DFT results

We ran HSE06 with spin–orbit coupling on electrons in Hf2ZrPt4Sb4 (space group I-42m) and found that its Seebeck coefficient at room temperature and a carrier concentration of 1e+18 cm⁻³ is -446 μV K⁻¹, its Seebeck coefficient at room temperature and a carrier concentration of 1e+19 cm⁻³ is -257 μV K⁻¹, its Seebeck coefficient at room temperature and a carrier concentration of 1e+20 cm⁻³ is -136 μV K⁻¹ and its Seebeck coefficient at room temperature and a carrier concentration of 1e+21 cm⁻³ is -71 μV K⁻¹. We ran HSE06 with spin–orbit coupling on free carriers (electrons) in sodalite-type Sr$_{4}$Al$_{6}$O$_{12}$S and found that its Seebeck coefficient at room temperature and a carrier concentration of 1e+18 cm⁻³ is -386 μV K⁻¹, its Seebeck coefficient at room temperature and a carrier concentration of 1e+19 cm⁻³ is -197 μV K⁻¹ and its Seebeck coefficient at room temperature and a carrier concentration of 1e+20 cm⁻³ is -60 μV K⁻¹. We ran r2SCAN with spin–orbit coupling on free carriers (electrons) in AgTiF$_{5}$ (space group Immm) and found that its Seebeck coefficient at room temperature and a carrier concentration of 1e+18 cm⁻³ is -701 μV K⁻¹, its Seebeck coefficient at room temperature and a carrier concentration of 1e+19 cm⁻³ is -502 μV K⁻¹, its Seebeck coefficient at room temperature and a carrier concentration of 1e+20 cm⁻³ is -304 μV K⁻¹ and its Seebeck coefficient at room temperature and a carrier concentration of 1e+21 cm⁻³ is -114 μV K⁻¹. When hole carriers in Hf(SeO$_{3}$)$_{2}$ (space group P2$_{1}$/c) is calculated with r2SCAN with spin–orbit coupling, the Seebeck coefficient at room temperature and a carrier concentration of 1e+18 cm⁻³ is 688 μV K⁻¹, the Seebeck coefficient at room temperature and a carrier concentration of 1e+19 cm⁻³ is 491 μV K⁻¹, the Seebeck coefficient at room temperature and a carrier concentration of 1e+20 cm⁻³ is 301 μV K⁻¹ and the Seebeck coefficient at room temperature and a carrier concentration of 1e+21 cm⁻³ is 150 μV K⁻¹. When hole carriers in LiAg$_{3}$O$_{2}$ (space group Ibam) is calculated with HSE06 with spin–orbit coupling, the Seebeck coefficient at room temperature and a carrier concentration of 1e+18 cm⁻³ is 476 μV K⁻¹, the Seebeck coefficient at room temperature and a carrier concentration of 1e+19 cm⁻³ is 283 μV K⁻¹, the Seebeck coefficient at room temperature and a carrier concentration of 1e+20 cm⁻³ is 128 μV K⁻¹ and the Seebeck coefficient at room temperature and a carrier concentration of 1e+21 cm⁻³ is 63 μV K⁻¹. We ran HSE06 with spin–orbit coupling on hole carriers in monoclinic K$_{2}$TeCl$_{6}$ and found that its Seebeck coefficient at room temperature and a carrier concentration of 1e+18 cm⁻³ is 660 μV K⁻¹, its Seebeck coefficient at room temperature and a carrier concentration of 1e+19 cm⁻³ is 463 μV K⁻¹, its Seebeck coefficient at room temperature and a carrier concentration of 1e+20 cm⁻³ is 270 μV K⁻¹ and its Seebeck coefficient at room temperature and a carrier concentration of 1e+21 cm⁻³ is 111 μV K⁻¹. When holes in monoclinic GeP (space group C2/m) is calculated with r2SCAN with spin–orbit coupling (remark: The undoped crystal's own electrons and holes change the coefficient by 10 μV/K or more up to 10¹⁹ per cm³ at 900 K, and the second set's often at heavier doping and lower temperature too. Those values hang on the gap, and on giving electrons and holes the same relaxation time. r2SCAN usually makes a gap too narrow. HSE06 gives these bands a gap of 1.10 eV), the Seebeck coefficient at room temperature and a carrier concentration of 1e+18 cm⁻³ is 467 μV K⁻¹, the Seebeck coefficient at room temperature and a carrier concentration of 1e+19 cm⁻³ is 273 μV K⁻¹, the Seebeck coefficient at room temperature and a carrier concentration of 1e+20 cm⁻³ is 109 μV K⁻¹ and the Seebeck coefficient at room temperature and a carrier concentration of 1e+21 cm⁻³ is 17 μV K⁻¹. We ran r2SCAN with spin–orbit coupling on electrons in CaIrIn4 (space group Pmma) (remark: The undoped crystal's own electrons and holes change the coefficient by 10 μV/K or more up to 10²¹ per cm³ at 300 K, up to 10²¹ at 600 K and up to 10²¹ at 900 K, and the second set's often at heavier doping and lower temperature too. Those values, of which some even have their sign reversed, hang on the overlap, and on giving electrons and holes the same relaxation time. HSE06 gives these bands no gap) and found that its Seebeck coefficient at room temperature and a carrier concentration of 1e+18 cm⁻³ is 0 μV K⁻¹, its Seebeck coefficient at room temperature and a carrier concentration of 1e+19 cm⁻³ is 0 μV K⁻¹, its Seebeck coefficient at room temperature and a carrier concentration of 1e+20 cm⁻³ is 1 μV K⁻¹ and its Seebeck coefficient at room temperature and a carrier concentration of 1e+21 cm⁻³ is 3 μV K⁻¹. We ran r2SCAN with spin–orbit coupling on electrons in Ta2NbO7F (space group Cmmm) and found that its Seebeck coefficient at room temperature and a carrier concentration of 1e+18 cm⁻³ is -458 μV K⁻¹, its Seebeck coefficient at room temperature and a carrier concentration of 1e+19 cm⁻³ is -268 μV K⁻¹, its Seebeck coefficient at room temperature and a carrier concentration of 1e+20 cm⁻³ is -129 μV K⁻¹ and its Seebeck coefficient at room temperature and a carrier concentration of 1e+21 cm⁻³ is -32 μV K⁻¹. We ran r2SCAN with spin–orbit coupling on free carriers (electrons) in La$_{3}$ReO$_{8}$ (space group Cmcm) and found that its Seebeck coefficient at room temperature and a carrier concentration of 1e+18 cm⁻³ is -671 μV K⁻¹, its Seebeck coefficient at room temperature and a carrier concentration of 1e+19 cm⁻³ is -473 μV K⁻¹, its Seebeck coefficient at room temperature and a carrier concentration of 1e+20 cm⁻³ is -276 μV K⁻¹ and its Seebeck coefficient at room temperature and a carrier concentration of 1e+21 cm⁻³ is -91 μV K⁻¹. We ran HSE06 with spin–orbit coupling on free carriers (electrons) in Ca$_{2}$PtO$_{4}$ (space group Cmmm) and found that its Seebeck coefficient at room temperature and a carrier concentration of 1e+18 cm⁻³ is -656 μV K⁻¹, its Seebeck coefficient at room temperature and a carrier concentration of 1e+19 cm⁻³ is -458 μV K⁻¹, its Seebeck coefficient at room temperature and a carrier concentration of 1e+20 cm⁻³ is -265 μV K⁻¹ and its Seebeck coefficient at room temperature and a carrier concentration of 1e+21 cm⁻³ is -105 μV K⁻¹. When electrons in RhGa3 (space group P42/mnm) is calculated with r2SCAN with spin–orbit coupling (remark: The undoped crystal's own electrons and holes change the coefficient by 10 μV/K or more up to 10²¹ per cm³ at 300 K, up to 10²¹ at 600 K and up to 10²¹ at 900 K, and the second set's often at heavier doping and lower temperature too. Those values, of which some even have their sign reversed, hang on the overlap, and on giving electrons and holes the same relaxation time. HSE06 gives these bands no gap), the Seebeck coefficient at room temperature and a carrier concentration of 1e+18 cm⁻³ is 2 μV K⁻¹, the Seebeck coefficient at room temperature and a carrier concentration of 1e+19 cm⁻³ is 1 μV K⁻¹, the Seebeck coefficient at room temperature and a carrier concentration of 1e+20 cm⁻³ is -2 μV K⁻¹ and the Seebeck coefficient at room temperature and a carrier concentration of 1e+21 cm⁻³ is -16 μV K⁻¹. We ran r2SCAN with spin–orbit coupling on free carriers (electrons) in MgSnO$_{3}$ (space group I4/mcm) and found that its Seebeck coefficient at room temperature and a carrier concentration of 1e+18 cm⁻³ is -322 μV K⁻¹, its Seebeck coefficient at room temperature and a carrier concentration of 1e+19 cm⁻³ is -142 μV K⁻¹ and its Seebeck coefficient at room temperature and a carrier concentration of 1e+20 cm⁻³ is -38 μV K⁻¹. We ran HSE06 with spin–orbit coupling on free carriers (electrons) in InGaSnF$_{6}$ (space group P3m1) and found that its Seebeck coefficient at room temperature and a carrier concentration of 1e+18 cm⁻³ is -449 μV K⁻¹, its Seebeck coefficient at room temperature and a carrier concentration of 1e+19 cm⁻³ is -256 μV K⁻¹, its Seebeck coefficient at room temperature and a carrier concentration of 1e+20 cm⁻³ is -107 μV K⁻¹ and its Seebeck coefficient at room temperature and a carrier concentration of 1e+21 cm⁻³ is -41 μV K⁻¹. We ran r2SCAN with spin–orbit coupling on free carriers (electrons) in marcasite-type CoAs$_{2}$ (remark: The undoped crystal's own electrons and holes change the coefficient by 10 μV/K or more up to 10²¹ per cm³ at 300 K, up to 10²¹ at 600 K and up to 10²¹ at 900 K, and the second set's often at heavier doping and lower temperature too. Those values hang on the overlap, and on giving electrons and holes the same relaxation time. r2SCAN can close a real gap. HSE06 gives these bands no gap) and found that its Seebeck coefficient at room temperature and a carrier concentration of 1e+18 cm⁻³ is -8 μV K⁻¹, its Seebeck coefficient at room temperature and a carrier concentration of 1e+19 cm⁻³ is -8 μV K⁻¹, its Seebeck coefficient at room temperature and a carrier concentration of 1e+20 cm⁻³ is -8 μV K⁻¹ and its Seebeck coefficient at room temperature and a carrier concentration of 1e+21 cm⁻³ is -7 μV K⁻¹. When holes in BaSrF4 (space group I41/amd) is calculated with r2SCAN with spin–orbit coupling (remark: The holes are so heavy that they may hop rather than move in bands, which the calculation assumes), the Seebeck coefficient at room temperature and a carrier concentration of 1e+18 cm⁻³ is 824 μV K⁻¹, the Seebeck coefficient at room temperature and a carrier concentration of 1e+19 cm⁻³ is 626 μV K⁻¹, the Seebeck coefficient at room temperature and a carrier concentration of 1e+20 cm⁻³ is 428 μV K⁻¹ and the Seebeck coefficient at room temperature and a carrier concentration of 1e+21 cm⁻³ is 230 μV K⁻¹. When electrons in Bi14O16(SeO4)5 (space group C2) is calculated with r2SCAN with spin–orbit coupling, the Seebeck coefficient at room temperature and a carrier concentration of 1e+18 cm⁻³ is -509 μV K⁻¹, the Seebeck coefficient at room temperature and a carrier concentration of 1e+19 cm⁻³ is -311 μV K⁻¹, the Seebeck coefficient at room temperature and a carrier concentration of 1e+20 cm⁻³ is -123 μV K⁻¹ and the Seebeck coefficient at room temperature and a carrier concentration of 1e+21 cm⁻³ is -17 μV K⁻¹. We ran r2SCAN with spin–orbit coupling on hole carriers in GeAs$_{4}$Se$_{8}$ (space group F$\bar{4}$3m) (remark: The undoped crystal's own electrons and holes change the coefficient by 10 μV/K or more up to 10¹⁸ per cm³ at 600 K and up to 10¹⁹ at 900 K, and the second set's often at heavier doping and lower temperature too. Those values, of which some even have their sign reversed, hang on the gap, and on giving electrons and holes the same relaxation time. r2SCAN usually makes a gap too narrow. HSE06 gives these bands a gap of 0.85 eV) and found that its Seebeck coefficient at room temperature and a carrier concentration of 1e+18 cm⁻³ is 584 μV K⁻¹, its Seebeck coefficient at room temperature and a carrier concentration of 1e+19 cm⁻³ is 388 μV K⁻¹, its Seebeck coefficient at room temperature and a carrier concentration of 1e+20 cm⁻³ is 205 μV K⁻¹ and its Seebeck coefficient at room temperature and a carrier concentration of 1e+21 cm⁻³ is 58 μV K⁻¹. When free carriers (electrons) in YScO$_{2}$Te (space group P2$_{1}$/m) is calculated with HSE06 with spin–orbit coupling, the Seebeck coefficient at room temperature and a carrier concentration of 1e+18 cm⁻³ is -501 μV K⁻¹, the Seebeck coefficient at room temperature and a carrier concentration of 1e+19 cm⁻³ is -305 μV K⁻¹, the Seebeck coefficient at room temperature and a carrier concentration of 1e+20 cm⁻³ is -130 μV K⁻¹ and the Seebeck coefficient at room temperature and a carrier concentration of 1e+21 cm⁻³ is -39 μV K⁻¹. We ran r2SCAN with spin–orbit coupling on free carriers (electrons) in orthorhombic perovskite LaScO$_{3}$ and found that its Seebeck coefficient at room temperature and a carrier concentration of 1e+18 cm⁻³ is -538 μV K⁻¹, its Seebeck coefficient at room temperature and a carrier concentration of 1e+19 cm⁻³ is -341 μV K⁻¹, its Seebeck coefficient at room temperature and a carrier concentration of 1e+20 cm⁻³ is -160 μV K⁻¹ and its Seebeck coefficient at room temperature and a carrier concentration of 1e+21 cm⁻³ is -63 μV K⁻¹. When hole carriers in CdPdF$_{6}$ (space group R$\bar{3}$) is calculated with r2SCAN with spin–orbit coupling (remark: The holes are so heavy that they may hop rather than move in bands, which the calculation assumes), the Seebeck coefficient at room temperature and a carrier concentration of 1e+18 cm⁻³ is 775 μV K⁻¹, the Seebeck coefficient at room temperature and a carrier concentration of 1e+19 cm⁻³ is 576 μV K⁻¹, the Seebeck coefficient at room temperature and a carrier concentration of 1e+20 cm⁻³ is 379 μV K⁻¹ and the Seebeck coefficient at room temperature and a carrier concentration of 1e+21 cm⁻³ is 187 μV K⁻¹. When hole carriers in TeOF$_{2}$ (space group P2$_{1}$) is calculated with HSE06 with spin–orbit coupling, the Seebeck coefficient at room temperature and a carrier concentration of 1e+18 cm⁻³ is 618 μV K⁻¹, the Seebeck coefficient at room temperature and a carrier concentration of 1e+19 cm⁻³ is 420 μV K⁻¹, the Seebeck coefficient at room temperature and a carrier concentration of 1e+20 cm⁻³ is 227 μV K⁻¹ and the Seebeck coefficient at room temperature and a carrier concentration of 1e+21 cm⁻³ is 72 μV K⁻¹. We ran HSE06 with spin–orbit coupling on holes in HfO2 (space group Pbca) and found that its Seebeck coefficient at room temperature and a carrier concentration of 1e+18 cm⁻³ is 695 μV K⁻¹, its Seebeck coefficient at room temperature and a carrier concentration of 1e+19 cm⁻³ is 497 μV K⁻¹, its Seebeck coefficient at room temperature and a carrier concentration of 1e+20 cm⁻³ is 299 μV K⁻¹ and its Seebeck coefficient at room temperature and a carrier concentration of 1e+21 cm⁻³ is 104 μV K⁻¹. When hole carriers in AgCd$_{2}$InS$_{4}$ (space group I$\bar{4}$2m) is calculated with HSE06 with spin–orbit coupling, the Seebeck coefficient at room temperature and a carrier concentration of 1e+18 cm⁻³ is 526 μV K⁻¹, the Seebeck coefficient at room temperature and a carrier concentration of 1e+19 cm⁻³ is 335 μV K⁻¹, the Seebeck coefficient at room temperature and a carrier concentration of 1e+20 cm⁻³ is 179 μV K⁻¹ and the Seebeck coefficient at room temperature and a carrier concentration of 1e+21 cm⁻³ is 72 μV K⁻¹.